DFT results

C11H17NO3 (P1), +1.5% uniaxial strain along [001] by rVV10 => longest H bond length in the first coordination shell 1.105 angstrom, mean ε<sub>trans</sub> -0.518 %
AlGaPt<sub>2</sub>Sr (I-4m2) by BLYP => D(E) averaged from about 0.2 eV below to about 0.2 eV above E<sub>F</sub> 0.464 states/eV per atom
BCSc<sub>6</sub> (P2/m), +1.6% biaxial strain parallel to (001) by r2SCAN meta-GGA => lattice parameter a 6.170 angstrom, b-axis length 3.305 angstrom, lattice parameter c 8.427 angstrom, ρ<sub>calc</sub> 2.867 g/cm^3, mean nearest-neighbour (NN) spacing 2.558 angstrom, minimum first-shell distance around B 2.413 angstrom
Hg<sub>3</sub>S<sub>6</sub>Te<sub>2</sub>Zn<sub>5</sub> (P3m1), under uniaxial strain of +1% in the [0001] direction, other dimensions fixed by HSE06 hybrid DFT => calculated E<sub>g</sub>^dir 0.544 eV, E(ε) − E(0) 0.858 meV per atom, uniaxial stress (tension positive) 1.134 GPa